crystal, symmetry, case, functional, remark, result
MoIr2Co, I4/mmm, "(100) surface, 7.6 Å film", PBEsol, -, work function 4.99 eV
Os₂B₃, "P6₃/mmc, no. 194", "(10-10) facet, t_film = 5.1 Å", r²SCAN, doubtful, density of states within about 0.2 eV of the Fermi level 0.420 states/eV per atom
Pt₃S₂Se₂Te₂, "Cm, no. 8", "(010) facet, t_film = 3.8 Å", HSE06, doubtful: it includes the strain energy of another functional's geometry, surface energy 0.30 J/m²
Ru₃PtCu₂Al₂, "Fmmm, no. 69", -, PBEsol, -, volume 13.0 Å³ per atom
Rb₃AlF₆, "I4/m, no. 87", "neutral rubidium vacancy defect (VRb) (8-fold site), cell size N_atoms = 30", r²SCAN, -, calculated widest gap near the Fermi level 7.435 eV; calculated gap between filled and empty levels 0.000 eV
HfZr₃CN₃, "P4mm, no. 99", "zirconium-site tungsten (WZr) (next to 6 N), substitution level 1/12", r²SCAN, -, density of states within about 0.4 eV of the Fermi level 0.288 states/eV per atom
Pd₅Se₄, "P2₁/c, no. 14", -, HSE06, doubtful: it includes the strain energy of another functional's geometry, formation energy -0.40 eV per atom
Nb₂CSe₂, -, isolated sheet, LDA, -, density of states within about 0.4 eV of the Fermi level 0.247 states/eV per atom
Sc6RuP2, P31m, "Hf substituting for Sc (11-fold site), 1 in 18", HSE06, -, density of states within about 0.4 eV of the Fermi level 0.557 states/eV per atom
MgScGa₆, "P4/mmm, no. 123", "gallium-site germanium (GeGa) (site 1 of 2), substitution level 1/24", r²SCAN, doubtful, substitution energy 0.24 eV
Rb₄Zn₂PbSn, "Amm2, no. 38", "neutral tin antisite on the lead site (SnPb), cell size N_atoms = 32", PBEsol, -, calculated widest gap near the Fermi level 0.390 eV; calculated gap between filled and empty levels 0.390 eV
W₂STe₃, "Pm, no. 6", -, LDA, -, density of states within about 0.4 eV of the Fermi level 0.276 states/eV per atom